Computed values

| Compound | Symmetry | System | Method | Remark | Result |
|---|---|---|---|---|---|
| CaPZn (001) | C2/m | 6.3 Å film | r2SCAN-L | - | ionization energy 3.08 eV |
| cubic perovskite BaNbO3 | Pm-3m | Sb substituting for Nb, 1 in 8 | HSE06 | doubtful: it includes the strain energy of another functional's geometry | substitution energy 5.67 eV |
| IrPd$_3$Sc$_2$Si$_4$ | C222 | - | HSE06 | - | density of states within about 0.4 eV of the Fermi level 0.325 states/eV per atom |
| Al$_2$CoHf | - | slab cut parallel to the (001) plane, about 13 Å thick (on the ordered crystal's own axes), with In for the outermost Al | PBEsol | - | density of states within about 0.2 eV of the Fermi level 0.485 states/eV per atom |
| NbRh$_5$Zr$_6$ (001) | Immm | 20.6 Å film | HSE06 | - | density of states within about 0.2 eV of the Fermi level 0.512 states/eV per atom |
| BaClO$_2$Sb (100) | Cmcm | 8.7 Å film | r2SCAN | - | theoretical smallest direct gap 2.033 eV |
| GaPd$_2$SnSr (100) | P4/nmm | 4.6 Å film | PET-MAD-S 1.6 (machine-learned potential) | - | surface energy 0.84 J/m2 |
| ScSe5 | Cmcm | - | vdW-DF3-opt2 | doubtful: it includes the strain energy of another functional's geometry | energy of formation -0.63 eV/atom |
| Br$_3$ClGeRb$_2$ | Immm | - | r2SCAN | - | hole mass (harmonic mean over directions) 0.169 m_e; shear modulus (Hill average) 8.61 GPa; Young's modulus (Hill average) 22.49 GPa; Poisson's ratio (Hill average) 0.306; longitudinal speed of sound in a polycrystal 2.962 km/s; transverse speed of sound in a polycrystal 1.565 km/s |
| In$_2$Sn$_2$Sr$_3$ | Immm | - | r2SCAN | - | lattice constant a 4.621 Å; lattice constant b 5.008 Å; lattice constant c 20.67 Å |
| Sn$_4$Sr$_3$Zn$_2$ | C2/m | - | PBEsol | - | bulk modulus 44 GPa |
| AlAu$_2$Ti | Fm$\bar{3}$m | Pt substituting for Au, 1 in 16 | HSE06 | - | substitution energy -1.37 eV |
| double perovskite AlO$_6$Sr$_2$Ta | - | Ru substituting for Ta, 1 in 4 | PBEsol | - | lattice constant a 7.746 Å; mean distance from the doped site to its 6 nearest neighbours 1.945 Å; change in volume per atom -0.890 % |
| Al$_2$NiRu$_2$ | I4mm | - | PET-OMat-S (machine-learned potential) | without LO-TO splitting | top optical phonon 322 cm-1 |
| ordered Mg$_{0.4}$Zn$_{0.6}$S | I$\bar{4}$m2 | neutral O interstitial, 50-atom cell | PBEsol | - | theoretical widest gap near the Fermi level 2.322 eV; theoretical gap between filled and empty levels 2.322 eV |
| HgAs2 | P-3m1 | (11-20) surface, 11.1 Å film | vdW-DF3-opt2 | doubtful: it includes the strain energy of another functional's geometry | surface energy 0.40 J/m2 |
| AgCu$_7$ | Cmmm | - | BLYP | - | density of states within about 0.4 eV of the Fermi level 0.276 states/eV per atom |
| AgNiZr$_4$ | P4/mcc | - | PBEsol | - | density of states within about 0.4 eV of the Fermi level 1.244 states/eV per atom |
| K2Pt | Fm-3m | (311) surface, 11.3 Å film | vdW-DF3-opt1 | - | electron affinity 2.44 eV |
| Hf$_2$InN | P6$_3$/mmc | Zr substituting for Hf, 1 in 16 | HSE06 | - | substitution energy -0.25 eV |
| Pb$_5$S$_4$Se$_2$Sn (10$\bar{1}$0) | P$\bar{3}$m1 | 3.6 Å film | r2SCAN | - | mean distance to the nearest neighbour 2.684 Å; distance between the film's outermost nuclei 4.917 Å; shortest distance between two atoms 2.551 Å |
| HgRb$_2$SnTe$_4$ | I$\bar{4}$2m | Sr substituting for Rb, 1 in 8 | HSE06 | doubtful | substitution energy -0.61 eV |
| Ge$_2$LaNbO$_8$ | I$\bar{4}$ | neutral Nb vacancy, 60-atom cell | r2SCAN | - | net spin moment of the cell 3 μB; largest spin moment on one atom 0.491 μB |
| B$_2$Fe$_5$ (100) | Cmmm | 4.3 Å film | r2SCAN | - | mean distance to the nearest neighbour 2.060 Å; distance between the film's outermost nuclei 2.898 Å; shortest distance between two atoms 1.765 Å |
| Y3Zn2Ga | P4/mmm | (110) surface, 9.9 Å film | HSE06 | - | theoretical band gap 0.00 eV |
| Br$_3$KTl$_2$ (010) | Immm | 13.1 Å film | HSE06 | - | theoretical smallest direct gap 3.953 eV |
| BaGa$_2$LaPd$_2$ | P$\bar{3}$m1 | Au substituting for Pd, 1 in 8 | AM05 | doubtful: it includes the strain energy of another functional's geometry | substitution energy -0.02 eV |
| AuCu$_2$InSn$_4$ (11$\bar{2}$0) | P$\bar{3}$m1 | 10.8 Å film | HSE06 | - | density of states within about 0.2 eV of the Fermi level 0.353 states/eV per atom |
| BiCaCu | P4/nmm | - | PBEsol | - | volume 23.6 Å³/atom |
| ordered Zr$_{0.75}$Ti$_{0.25}$FeH | Fmm2 | - | SOGGA11 | - | theoretical band gap 0.00 eV |
| HgTe$_6$Zn$_5$ | P31m | - | PBEsol | - | hole mass (harmonic mean over directions) 0.174 m_e; energy of mixing from ZnTe and HgTe in the P63mc structure 3.675 meV/atom |
| Ba$_2$CuF$_6$ | Cmce | neutral F vacancy (12-fold site), 36-atom cell | r2SCAN0 | - | net spin moment of the cell 3 μB; largest spin moment on one atom 0.778 μB |